Task: estimate the a fit to the RPA's screening (on r2SCAN's bands) result for AlFr3Cl6 in P4_2/m.
Answer: inverse range of the screening 1.27 Å⁻¹

Q: What does a fit to the RPA's screening (on r2SCAN's bands) give for SnLi2N2 in P-3m1?
A: The inverse range of the screening is 1.37 Å⁻¹.

Q: What does a fit to the RPA's screening (on r2SCAN's bands) give for PbCaCl4 in I4_1/amd?
A: The inverse range of the screening is 1.25 Å⁻¹.

Task: estimate the a fit to the RPA's screening (on r2SCAN's bands) result for gallium oxychloride in Pca2_1.
Answer: inverse range of the screening 1.29 Å⁻¹

Task: estimate the a fit to the RPA's screening (on r2SCAN's bands) result for Lu2MoO4(SeO3)2 in P-1.
Answer: inverse range of the screening 1.42 Å⁻¹

Q: What does a fit to the RPA's screening (on r2SCAN's bands) give for cadmium telluride?
A: The inverse range of the screening is 1.14 Å⁻¹.

Task: estimate the a fit to the RPA's screening (on r2SCAN's bands) result for Rb3KNa2P2 in P-3m1.
Answer: inverse range of the screening 1.05 Å⁻¹

Q: What does a fit to the RPA's screening (on r2SCAN's bands) give for NaGeB3 in Cm?
A: The inverse range of the screening is 1.27 Å⁻¹.

Q: What does a fit to the RPA's screening (on r2SCAN's bands) give for tetragonal thallium indium diselenide?
A: The inverse range of the screening is 1.19 Å⁻¹.

Q: What does a fit to the RPA's screening (on r2SCAN's bands) give for As2P2Te in P2_12_12_1?
A: The inverse range of the screening is 1.15 Å⁻¹.

Task: estimate the a fit to the RPA's screening (on r2SCAN's bands) result for pyrite-type MgTe2 in Pa-3.
Answer: inverse range of the screening 1.17 Å⁻¹

Q: What does a fit to the RPA's screening (on r2SCAN's bands) give for MgAl7P7Te in Pmc21?
A: The inverse range of the screening is 1.19 Å⁻¹.

Q: What does a fit to the RPA's screening (on r2SCAN's bands) give for Al3NaP2Se2 in P-4m2?
A: The inverse range of the screening is 1.16 Å⁻¹.

Q: What does a fit to the RPA's screening (on r2SCAN's bands) give for BaTl2Te2 in R-3m?
A: The inverse range of the screening is 1.12 Å⁻¹.

Q: What does a fit to the RPA's screening (on r2SCAN's bands) give for Al2Ag3Te4I in I-4m2?
A: The inverse range of the screening is 1.16 Å⁻¹.

Task: estimate the a fit to the RPA's screening (on r2SCAN's bands) result for RbAlH2 in Pnma.
Answer: inverse range of the screening 1.04 Å⁻¹